DFT results

SevenNet-0 (machine-learned potential) predicts that BaAgSeF (P4/nmm) has a bulk modulus B of 46 GPa. r2SCAN predicts that K₃RbMgP₂ (R3m) (constrained to the K₃RbCdP₂ lattice) has a mean nearest-neighbor separation of 2.942 Å and an avg. NN distance at the Mg site (2 neighbors) of 2.376 Å. LAK predicts that rhombohedral perovskite LaAlO₃ (applied [1-100]–[11-20] shear of +3.6%) has a hole effective mass (harmonic mean over directions) of 1.570 mₑ, an energy relative to the unstrained structure of 5.583 meV per atom and a shear stress τ of 4.697 GPa. PBEsol gives GdC₂ (C2/m) a D_calc of 7.608 g/cm³, a mean nearest-neighbor separation of 1.687 Å, an a-axis length of 5.145 Å, a b of 5.098 Å, a c-axis length of 6.157 Å and a lattice angle β of the conventional cell of 101.5 °. In experiments on GdC2 (I4/mmm), the density is 6.939 g/cm³ (X-ray).